Relaxed structures from a DFT study of these cases:
- interstitial He in AuAl2 (Fm-3m)
- a neutral Al vacancy in AuAl2 (Fm-3m)
- He trapped at a vacancy of Al in AuAl2 (Fm-3m)
- a neutral Au vacancy in AuAl2 (Fm-3m)
- He trapped at a vacancy of Au in AuAl2 (Fm-3m); He next to 8 Al and 5 Au
- He migration by the interstitial mechanism in AuAl2 (Fm-3m); on the way He takes a site of Al and pushes that atom out

They can include metastable forms, forms that only their symmetry keeps from distorting, and reference structures, such as a clean host or a free molecule. Many lattices were held, and may come from another functional. Learned potentials proposed many of the starting structures, and made any amorphous part.

A supercell (64 Al, 32 Au and 1 He atoms), relaxed in r2SCAN:
97
Lattice="0 -12.0103 0 -12.0103 0 0 0 0 -12.0103" pbc="T T T"
Al -10.529 -10.528 -10.53
Al -7.489 -10.527 -10.529
Al -4.503 -10.51 -10.51
Al -1.504 -10.511 -10.511
Al -10.529 -7.489 -10.53
Al -7.489 -7.488 -10.529
Al -4.503 -7.506 -10.511
Al -1.504 -7.506 -10.511
Al -10.511 -4.502 -10.511
Al -7.506 -4.503 -10.511
Al -4.503 -4.503 -10.509
Al -1.504 -4.503 -10.509
Al -10.511 -1.504 -10.512
Al -7.506 -1.504 -10.511
Al -4.504 -1.503 -10.509
Al -1.504 -1.503 -10.51
He -9.01 -9.008 -9.011
Au -6.005 -9.008 -9.009
Au -0.003 -9.009 -9.01
Au -9.009 -6.004 -9.01
Au -3.003 -6.005 -9.008
Au -6.005 -3.003 -9.008
Au -0.002 -3.003 -9.008
Au -9.009 -0.003 -9.01
Au -3.003 -0.001 -9.008
Al -10.529 -10.528 -7.49
Al -7.49 -10.528 -7.49
Al -4.503 -10.509 -7.507
Al -1.504 -10.51 -7.507
Al -10.529 -7.489 -7.49
Al -7.489 -7.488 -7.489
Al -4.503 -7.507 -7.507
Al -1.504 -7.506 -7.507
Al -10.51 -4.502 -7.507
Al -7.507 -4.503 -7.507
Al -4.503 -4.503 -7.507
Al -1.504 -4.503 -7.508
Al -10.51 -1.504 -7.507
Al -7.507 -1.504 -7.507
Al -4.503 -1.503 -7.507
Al -1.504 -1.504 -7.507
Au -9.009 -9.008 -6.005
Au -3.003 -9.008 -6.005
Au -6.001 -6 -6.001
Au -0.007 -6 -6
Au -9.008 -3.003 -6.005
Au -3.003 -3.003 -6.005
Au -6.001 -0.005 -6.001
Au -0.006 -0.007 -6.001
Al -10.51 -10.51 -4.503
Al -7.507 -10.509 -4.503
Al -4.503 -10.509 -4.504
Al -1.503 -10.509 -4.504
Al -10.51 -7.506 -4.503
Al -7.507 -7.507 -4.503
Al -4.503 -7.507 -4.504
Al -1.503 -7.507 -4.503
Al -10.509 -4.503 -4.503
Al -7.507 -4.503 -4.503
Al -4.502 -4.502 -4.503
Al -1.504 -4.502 -4.502
Al -10.51 -1.503 -4.503
Al -7.507 -1.503 -4.504
Al -4.503 -1.503 -4.503
Al -1.504 -1.504 -4.502
Au -6.005 -9.008 -3.003
Au -0.001 -9.009 -3.003
Au -9.008 -6.005 -3.004
Au -3.003 -6.006 -3.004
Au -6.005 -3.003 -3.003
Au 0 -3.003 -3.003
Au -9.008 -0.002 -3.004
Au -3.003 0 -3.004
Al -10.51 -10.511 -1.505
Al -7.506 -10.51 -1.504
Al -4.503 -10.51 -1.504
Al -1.504 -10.509 -1.504
Al -10.511 -7.506 -1.505
Al -7.506 -7.506 -1.505
Al -4.503 -7.507 -1.504
Al -1.504 -7.508 -1.504
Al -10.509 -4.503 -1.504
Al -7.507 -4.503 -1.504
Al -4.502 -4.502 -1.505
Al -1.506 -4.501 -1.505
Al -10.509 -1.504 -1.504
Al -7.507 -1.504 -1.504
Al -4.502 -1.504 -1.505
Al -1.505 -1.505 -1.506
Au -9.009 -9.008 -0.004
Au -3.004 -9.009 -0.002
Au -6 -5.999 -0.008
Au -0.008 -5.999 -0.008
Au -9.008 -3.003 -0.002
Au -3.004 -3.003 0
Au -6 -0.007 -0.007
Au -0.007 -0.007 -0.008

A supercell (63 Al, 32 Au and 1 He atoms), relaxed in r2SCAN:
96
Lattice="0 -12.0103 0 -12.0103 0 0 0 0 -12.0103" pbc="T T T"
Au -11.994 -11.993 -11.985
Au -6.011 -12.004 -12.005
Au -9.007 -9.008 -12.007
Au -3.02 -8.988 -11.994
Au -12.004 -6.011 -12.005
Au -8.988 -3.02 -11.993
Al -10.488 -10.488 -10.487
Al -7.503 -10.505 -10.504
Al -4.522 -10.492 -10.492
Al -1.515 -10.51 -10.51
Al -10.505 -7.503 -10.504
Al -7.502 -7.501 -10.508
Al -4.513 -7.501 -10.501
Al -1.5 -7.503 -10.5
Al -10.492 -4.522 -10.492
Al -7.501 -4.513 -10.5
Al -4.512 -4.511 -10.502
Al -1.487 -4.494 -10.52
Al -10.51 -1.515 -10.51
Al -7.503 -1.5 -10.5
Al -4.494 -1.487 -10.52
Al -1.497 -1.498 -10.514
Au -3.009 -12.004 -9.003
Au -6.011 -9.002 -9.002
Au -0.002 -9.013 -9.014
Au -9.002 -6.011 -9.002
Au -2.999 -5.992 -9.021
Au -12.004 -3.009 -9.003
Au -5.992 -2.999 -9.021
Au -9.013 -0.001 -9.014
Al -10.509 -10.508 -7.504
Al -7.507 -10.508 -7.506
Al -4.509 -10.505 -7.51
Al -1.501 -10.5 -7.508
Al -10.509 -7.506 -7.506
Al -7.508 -7.508 -7.506
Al -4.505 -7.501 -7.512
Al -1.502 -7.502 -7.511
Al -10.504 -4.508 -7.51
Al -7.501 -4.504 -7.512
Al -4.513 -4.513 -7.513
Al -1.5 -4.513 -7.511
Al -10.5 -1.502 -7.507
Al -7.503 -1.502 -7.511
Al -4.513 -1.5 -7.511
Al -1.505 -1.505 -7.513
Au -9.004 -9.003 -6.009
Au -3.005 -9.006 -6.007
Au -6.011 -6.012 -6.011
Au -0.002 -5.998 -6
Au -9.006 -3.005 -6.006
Au -3.02 -3.02 -6.025
Au -5.999 -0.002 -6.001
Au 0.001 0.001 -6.008
Al -10.488 -10.488 -4.526
Al -7.508 -10.508 -4.505
Al -4.526 -10.486 -4.527
Al -1.511 -10.496 -4.518
Al -10.509 -7.508 -4.505
Al -7.507 -7.507 -4.504
Al -4.509 -7.503 -4.509
Al -1.502 -7.505 -4.513
Al -10.486 -4.526 -4.526
Al -7.503 -4.509 -4.508
Al -4.522 -4.521 -4.521
Al -1.515 -4.503 -4.504
Al -10.496 -1.511 -4.517
Al -7.506 -1.501 -4.513
Al -4.503 -1.515 -4.504
Al -1.529 -1.53 -4.534
Au -9.006 -12.008 -3.005
Au -3.03 -11.992 -3.02
Au -5.998 -9.013 -3.001
Au 0.001 -9.006 -3.005
Au -9.013 -5.999 -3.001
Au -3.009 -6.01 -3.01
Au -11.993 -3.029 -3.021
Au -6.011 -3.008 -3.009
He -0.072 -0.072 -2.932
Al -10.497 -10.496 -1.492
Al -7.506 -10.5 -1.501
Al -4.503 -10.51 -1.488
Al -1.53 -10.48 -1.474
Al -10.501 -7.507 -1.502
Al -7.503 -7.503 -1.5
Al -4.513 -7.503 -1.503
Al -1.504 -7.501 -1.499
Al -10.51 -4.503 -1.488
Al -7.503 -4.513 -1.503
Al -4.494 -4.494 -1.515
Al -1.497 -4.499 -1.506
Al -10.48 -1.529 -1.474
Al -7.502 -1.504 -1.499
Al -4.499 -1.498 -1.506
Au -5.993 -5.993 -0.004
Au -3.004 -3.004 0.001

A supercell (63 Al, 32 Au and 1 He atoms), relaxed in r2SCAN:
96
Lattice="0 -12.0103 0 -12.0103 0 0 0 0 -12.0103" pbc="T T T"
Au -11.954 -11.956 -11.956
Au -6.015 -12.002 -12.001
Au -3.01 -8.998 -12.001
Au -12.001 -6.016 -12.001
Au -3.057 -3.058 -11.955
Au -8.996 -3.012 -12.001
Al -10.467 -10.469 -10.468
Al -7.502 -10.504 -10.504
Al -4.519 -10.493 -10.492
Al -1.512 -10.51 -10.51
Al -10.503 -7.503 -10.504
Al -7.505 -7.506 -10.503
Al -4.507 -7.51 -10.504
Al -1.5 -7.507 -10.499
Al -10.492 -4.52 -10.493
Al -7.508 -4.509 -10.504
Al -4.544 -4.546 -10.467
Al -1.487 -4.503 -10.51
Al -10.509 -1.514 -10.51
Al -7.506 -1.502 -10.499
Al -4.502 -1.489 -10.51
Al -1.5 -1.502 -10.497
Au -3.01 -12.002 -8.998
Au -6.009 -9.003 -9.003
Au 0 -9.009 -9.008
Au -9.002 -6.01 -9.003
Au -3 -6.004 -9.009
Au -12.001 -3.011 -8.998
Au -6.003 -3.001 -9.009
Au -9.008 -0.002 -9.008
Al -10.503 -10.504 -7.502
Al -7.505 -10.504 -7.506
Al -4.507 -10.505 -7.51
Al -1.5 -10.5 -7.506
Al -10.502 -7.507 -7.506
Al -7.505 -7.506 -7.506
Al -4.508 -7.507 -7.506
Al -1.5 -7.507 -7.506
Al -10.503 -4.509 -7.51
Al -7.505 -4.51 -7.506
Al -4.508 -4.509 -7.502
Al -1.5 -4.513 -7.506
Al -10.498 -1.502 -7.506
Al -7.505 -1.502 -7.506
Al -4.512 -1.502 -7.506
Al -1.5 -1.502 -7.507
Au -12.001 -12.003 -6.015
Au -9.002 -9.004 -6.009
Au -2.999 -9.01 -6.004
Au -6.008 -6.01 -6.009
Au 0 -6.004 -6.003
Au -9.008 -3.001 -6.004
Au -3.01 -3.011 -6.015
Au -6.002 -0.002 -6.004
Al -10.492 -10.493 -4.52
Al -7.508 -10.505 -4.508
Al -4.544 -10.468 -4.546
Al -1.487 -10.511 -4.503
Al -10.503 -7.51 -4.508
Al -7.505 -7.507 -4.508
Al -4.507 -7.504 -4.508
Al -1.5 -7.507 -4.513
Al -10.466 -4.546 -4.545
Al -7.502 -4.509 -4.508
Al -4.519 -4.52 -4.519
Al -1.513 -4.503 -4.503
Al -10.508 -1.489 -4.503
Al -7.505 -1.502 -4.513
Al -4.502 -1.515 -4.503
Al -1.499 -1.502 -4.518
Au -3.058 -11.955 -3.057
Au -11.953 -3.058 -3.058
Au -8.996 -12.002 -3.011
Au -12.001 -8.998 -3.011
Au -6.002 -9.011 -3
Au -9.008 -6.005 -3.001
Au -3.01 -6.016 -3.011
Au -6.014 -3.011 -3.011
Al -10.509 -10.51 -1.514
Al -7.506 -10.5 -1.501
Al -4.502 -10.511 -1.487
Al -1.5 -10.497 -1.501
Al -10.499 -7.507 -1.501
Al -7.505 -7.507 -1.501
Al -4.512 -7.507 -1.501
Al -1.5 -7.507 -1.501
Al -10.508 -4.504 -1.488
Al -7.505 -4.514 -1.501
Al -4.502 -4.503 -1.514
Al -1.5 -4.518 -1.501
Al -10.496 -1.502 -1.501
Al -7.506 -1.502 -1.501
Al -4.517 -1.502 -1.501
He -1.505 -1.506 -1.506
Au -9.008 -9.009 -0.001
Au -6.002 -6.004 -0.002

A supercell (64 Al, 31 Au and 1 He atoms), relaxed in r2SCAN:
96
Lattice="0 -12.0103 0 -12.0103 0 0 0 0 -12.0103" pbc="T T T"
Au -2.976 -9.04 -12.009
Al -10.565 -10.57 -10.567
Al -1.437 -10.583 -10.572
Al -7.5 -10.506 -10.505
Al -4.511 -10.506 -10.504
Al -10.504 -7.51 -10.505
Al -7.514 -7.519 -10.517
Al -4.497 -7.519 -10.516
Al -1.507 -7.509 -10.504
Al -10.487 -4.53 -10.487
Al -7.511 -4.501 -10.515
Al -4.501 -4.501 -10.515
Al -1.525 -4.529 -10.487
Al -7.5 -1.507 -10.504
Al -4.512 -1.508 -10.504
Al -10.542 -1.424 -10.543
Al -1.477 -1.435 -10.536
Au -9.023 -12.004 -9.024
Au -2.99 -12.006 -9.022
Au -6.006 -9.008 -9.007
Au -0.002 -9.039 -9.035
Au -9.003 -6.014 -9.002
Au -3.009 -6.013 -9.002
Au -6.006 -3.006 -9.006
Au 0 -2.978 -9.031
Al -10.506 -10.506 -7.5
Al -7.511 -10.514 -7.51
Al -4.501 -10.514 -7.51
Al -1.506 -10.507 -7.5
Al -10.518 -7.52 -7.514
Al -7.505 -7.511 -7.504
Al -4.507 -7.511 -7.504
Al -1.495 -7.519 -7.514
Al -10.516 -4.5 -7.512
Al -7.506 -4.507 -7.506
Al -4.506 -4.506 -7.505
Al -1.495 -4.5 -7.511
Al -10.504 -1.506 -7.501
Al -7.512 -1.497 -7.512
Al -4.501 -1.499 -7.51
Al -1.507 -1.507 -7.499
Au -9.008 -9.008 -6.005
Au -3.003 -9.008 -6.005
Au -6.006 -6.008 -6.006
Au 0 -6.011 -6.007
Au -9.006 -3.006 -6.006
Au -3.005 -3.006 -6.005
Au -6.006 -0.002 -6.005
Au 0 -0.002 -6.005
Al -10.505 -10.506 -4.51
Al -7.51 -10.513 -4.5
Al -4.5 -10.514 -4.5
Al -1.505 -10.506 -4.511
Al -10.517 -7.519 -4.497
Al -7.504 -7.511 -4.507
Al -4.507 -7.511 -4.507
Al -1.493 -7.519 -4.497
Al -10.515 -4.501 -4.501
Al -7.505 -4.506 -4.507
Al -4.506 -4.507 -4.506
Al -1.496 -4.502 -4.501
Al -10.504 -1.507 -4.512
Al -7.511 -1.498 -4.5
Al -4.499 -1.498 -4.499
Al -1.507 -1.507 -4.512
Au -9.022 -12.005 -2.989
Au -2.988 -12.004 -2.988
Au -6.005 -9.008 -3.003
Au 0.001 -9.039 -2.977
Au -9.001 -6.013 -3.01
Au -3.009 -6.015 -3.009
Au -6.006 -3.006 -3.005
Au -0.002 -2.982 -2.983
Al -7.5 -10.507 -1.506
Al -4.511 -10.506 -1.505
Al -10.503 -7.509 -1.508
Al -7.513 -7.518 -1.495
Al -4.497 -7.52 -1.493
Al -1.507 -7.51 -1.507
Al -10.487 -4.53 -1.526
Al -7.511 -4.5 -1.495
Al -4.501 -4.502 -1.496
Al -1.525 -4.531 -1.526
Al -7.499 -1.507 -1.507
Al -4.511 -1.507 -1.508
Al -10.537 -1.435 -1.477
Al -1.472 -1.431 -1.473
Al -10.572 -10.581 -1.437
Al -1.442 -10.575 -1.442
Au -9.033 -9.038 -0.003
Au -6.005 -6.011 0
Au -0.001 -6.014 -0.001
Au -9.03 -2.98 -0.001
Au -2.983 -2.981 -0.001
He -0.001 -3.046 0
Au -6.005 -0.002 0
